Calculated properties

crystal; symmetry; system; functional; nearest-neighbour Zr–As distance, charge state +1 [angstrom]; off-centre displacement of the Zr atom at charge +1 [angstrom]; nearest-neighbour Zr–As distance, charge state 0 [angstrom]; off-centre displacement of the Zr atom at charge 0 [angstrom]
ordered AlSb₀.₁₂₅As₀.₈₇₅; F4̄3m; Zr substitutional on Al, an ordered alloy, on the 16e site with 4 As neighbours at a mean 2.48 Å; r2SCAN; 2.62; 0.07; 2.63; 0.04